DFT results

formula & space group & system & theory & mean Pd–neighbor distance (12 nearest neighbors) [Å] & mean Cu–neighbor distance (12 nearest neighbors) [Å] \\
\hline
AuCuPd & P2/m, no. 10 & 1/1 superlattice & DFT (PBEsol) & 2.750 & 2.735 \\